Computed values

Crystal	Symmetry	Case	Functional	Result
4H-SiC	-	substitutional iron impurity at the silicon site (Fe_Si), 4H polytype, charge -1, spin 5/2, on the hexagonal site of Si, about C3v symmetry, nucleus: C with 3 Si at 1.84 to 1.85 Å and 1 Fe at 2.01 Å, 2.01 Å from the atom with the most spin, mean of 3 alike	r2SCAN on HSE06 geometries	integrated spin magnetization in the atom's Voronoi volume 0.166 electrons
Si	-	chromium interstitial defect (Cr_i), charge +1, spin 5/2, about Td symmetry, nucleus: Si with 4 Si at 2.35 to 2.36 Å, 4.53 Å from the atom with the most spin, mean of 12 alike	r2SCAN on HSE06 geometries	integrated spin magnetization in the atom's Voronoi volume 0.008 electrons
monoclinic HfO2	P21/c	substitutional molybdenum impurity at the hafnium site (Mo_Hf), charge +1, spin 1/2, about C1 symmetry, nucleus: Hf with 7 O at 2.04 to 2.23 Å, 3.41 Å from the atom with the most spin	HSE	integrated spin magnetization in the atom's Voronoi volume 0.005 electrons; site-projected net spin of s character (PAW sphere) 0.001 electrons; p-projected spin magnetization within the atom's PAW sphere 0.001 electrons; d-projected spin magnetization within the atom's PAW sphere 0.004 electrons
β-Si3N4	-	silicon-vacancy pair (Si_N–V_N), charge +1, spin 1/2, on the N site with 3 Si at a mean 1.73 Å and the N site with 3 Si at a mean 1.74 Å, about C1 symmetry, nucleus: Si with 3 N at 1.73 Å, with the most spin	DD-PBE0 on HSE06 geometries	integrated spin magnetization in the atom's Voronoi volume 0.288 electrons